DFT results

| compound | symmetry | theory | 400–700 nm absorption cross section per volume of a sphere in water in the small-particle limit [μm²/μm³] | 700–1350 nm absorption cross section per volume of a sphere in water in the small-particle limit [μm²/μm³] |
|---|---|---|---|---|
| Fe2AuAl | P4mm | r2SCAN | 18 | 5.7 |
| W2Mo | P-3m1 | r2SCAN | 9.8 | 5.2 |
| In5Ga5Bi | P-6m2 | r2SCAN | 5.6 | 1.7 |
| YCu2Sb2 | Cmcm | r2SCAN | 14 | 6.4 |
| Pd3Te | Fm-3m | r2SCAN | 19 | 7.4 |
| Y5As4S | Immm | r2SCAN | 10 | 10 |
| BaPtZn2 | Cmcm | r2SCAN | 24 | 6.6 |
| Sr2MgAg4Zn3 | P-4m2 | r2SCAN | 25 | 2.7 |
| MoRhPt3 | Cm | r2SCAN | 7.0 | 2.4 |
| Cu3Ag2Al2 | C2/m | r2SCAN | 22 | 3.0 |
| CaPdZn2Ge | Imm2 | r2SCAN | 27 | 5.9 |
| CuZnSe2 | Cm | r2SCAN | 12 | 30 |
| Y3Ir8In | R3m | r2SCAN | 13 | 3.1 |
| Ag2GeSbTe4 | P2/m | r2SCAN+rVV10 | 6.5 | 3.1 |
| Ba2RhPt3Ge4 | P-4m2 | r2SCAN | 26 | 5.3 |
| RhPt6Ag | P4/mmm | r2SCAN | 11 | 2.1 |
| CaMgCu2 | Pnma | r2SCAN | 28 | 2.5 |
| ScZnGaSi | Pmmm | r2SCAN | 11 | 4.9 |
| CaAg3Al | P63/mmc | r2SCAN | 25 | 3.2 |
| VW2Ru9 | P4/mmm | r2SCAN | 7.3 | 2.5 |
| Ru5Rh3 | Pmm2 | r2SCAN | 5.8 | 2.3 |
| Sr3Zn2Sb4 | C2/m | r2SCAN+rVV10 | 6.9 | 1.5 |
| CaSb3 | C2/m | r2SCAN+rVV10 | 9.8 | 2.8 |
| Ho4NiGa12 | Im-3m | r2SCAN | 10 | 3.4 |